Computed values

Cu4Sn3SiP8 [C2] by DFT-r2SCAN → ΔHf -0.07 eV/atom
Hf2ZrIn3, (010) film, about 13 Å thick ({110} on the underlying tetragonal axes), with Ga for the outermost In by HSEsol+SOC → work function 3.85 eV
delta′-Ti2N [I41/amd], Sb atom occupying a Ti lattice site (SbTi), substituted fraction x = 1/20 by r2SCAN+D3(BJ)+SOC → near-Fermi-level density of states (DOS, window half-width ≈ 0.4 eV) 0.528 states/eV per atom
In4Al3P6Sb [P1], Ge atom occupying a P lattice site (GeP) (site 1 of 6), substituted fraction x = 1/12 by DFT (LDA) (remark: doubtful: it includes the strain energy of another functional's geometry) → energy of substitution 1.57 eV
InAl3AsP3 [Pmm2] by DFT-r2SCAN → Hill shear modulus 45.48 GPa, VRH-averaged elastic modulus E 115.0 GPa, excess enthalpy over a mechanical mixture of Pmm2 InAl3As4 and Pmm2 InAl3P4 4.260 meV/atom, VRH Poisson's ratio 0.265, HV (empirical estimate) 6.867 GPa, polycrystalline longitudinal elastic wave velocity vl 6.472 km s⁻¹
ordered WS1.5Te0.5 [C2/m], two-dimensional crystal, 1 ML by r2SCAN+SOC → CBM effective mass 0.48 m_e
(11-20)-oriented ordered Mg0.25Hg0.75Te surface [R3m], 6.9-Å-thick slab by DFT-r2SCAN → E_vac − E_VBM 5.26 eV
Ba3RaTe4 [Pm-3m] by DFT-PBEsol → compression modulus 32 GPa